Calculated properties

Formula & Space group & Functional & Electron effective mass [mₑ] \\
\hline
CaY$_2$BiO$_6$ & R3, #146 & r2SCAN meta-GGA & 35.00 \\